First-principles data

LC-ωPBE-D3(BJ)/SMD//B3LYP-D4 gives HF-mediated Si–N bond breaking with H₃O⁺ participation in the Si(OH)F₂-NHSiH₃ cluster model of SiN_x in aqueous media (associative alternative to the most favorable pathway found, 1 M etchant as a preformed complex, 3 added explicit waters) (remark: this method missed its lab check; rough, as a constrained structure stands in for a saddle; ωB97M-V's Si-N barriers are far below those from measured etch rates) a maximum Gibbs energy rise from the reactants or any minimum to a later transition state at 25 °C of 56.0 kJ/mol.

LAK on r2SCAN geometries predicts that an O atom (bonded to 1 In, 1 Ga and 2 Zn; 3.21 Å from the defect) at interstitial H (charge -1; as H on metal; nearest metals Zn at 1.6 Å, Zn at 1.7 Å, Ga at 2.8 Å, Zn at 3.3 Å and Ga at 3.3 Å) in amorphous mixed oxide of indium, gallium and zinc in the atomic proportions 2:1:2 (remark: such values missed their lab check; a learned potential made the glass; usually not the lowest form at this charge) has a ¹⁷O quadrupole coupling constant (C_Q) of 2.28 MHz.

ωB97X-D3(BJ) gives the transition state for the gas-phase ligand-exchange reaction SiH(CH₃)₃ + Zn(C₂H₅)₂ → Si(CH₂CH₃)(CH₃)₃ + ZnH(C₂H₅) (on the S = 0 spin surface) an imag. freq. (abs. value) of 226 1/cm, a Si–Zn bond length (additional bond between the reactants) of 2.53 Å, a Mayer bond order (MBO) of the additional Si–Zn bond linking the reactants of 0.32 and an overall charge on the first reactant's atoms by Hirshfeld (stockholder) partitioning of -0.08 e.

ωB97M-V//ωB97X-D3(BJ) gives the gas-phase dissociative ionization e⁻ + SnMe2(NH2)2 → SnMe(NH2)2 + CH3⁺ + 2 e⁻ (remark: not checked against measurements) a thermochemical threshold at 0 K of 12.59 eV.

r2SCAN+rVV10 gives the reaction Br* + H* → HBr(g) (recombinative desorption) at two neighbouring atoms of a step's edge (Ge-Br and Ge-H) on otherwise H-covered Si(001)-2×1 with unrebonded SB steps (4.73 nm² cell) (remark: this method missed its lab check on barriers; a spin crossing wasn't calculated; a state with two lone dangling bonds may have a lower, spin-polarized form; its electronic state is in doubt; the saddle may be that of another motion) a max(Ej − Ei) over all states i and later states j of the reaction path, including the desorbed state of 2.54 eV.

r2SCAN+rVV10 gives wurtzite Al₀.₆₇Sc₀.₃₃N doped with 16.7% B on the cation sites ((0001)-oriented film at -3% biaxial strain, single Al₂₄Sc₁₆B₈N₄₈ special quasirandom structure) (remark: this method missed its lab check) a high-frequency dielectric constant perpendicular to the c axis of 5.32 and an out-of-plane optical dielectric constant (parallel to c) of 5.37.

transition-state theory on optB88-vdW//r2SCAN+rVV10 gives the reaction [C2H3O2]* + Ru(tmm)(CO)3 → [C2H3O2]Ru(tmm)(CO)2* + CO (Ru(tmm)(CO)3 = tricarbonyl(trimethylenemethane)ruthenium) at a full inhibitor layer of acetic acid (bound by AcOH + NH2* → C2H3O2* + NH3; 4.3 per nm²) on amorphous Si3N4 with 4.3 NH2 and 4.3 NH per nm² (1.16 nm² cell, gas at 10 Pa) (remark: not checked against measurements; an unconfirmed saddle; its edge-sharing tetrahedra may be unusually reactive; one patch of a glass that a learned potential made; the slab has a lower form; with estimated vibrations) an activation energy for reaction out of the adsorbed state from the Arrhenius equation at 250 °C of 1.85 eV, a decadic logarithm of the rate coefficient in s⁻¹ for reaction out of the adsorbed state at 250 °C of -4.4, a log10 kr (reverse reaction, kr in s⁻¹) at 250 °C of 8.4 and a log10 γ (γ = reaction probability per collision) at 250 °C of -15.1.

ωB97M-V without VV10//ωB97X-D3(BJ) gives gaseous RuCl3 (name: ruthenium trichloride) (remark: not checked against measurements) a mean static electronic polarizability ⟨α⟩ of 12.8 Å^3.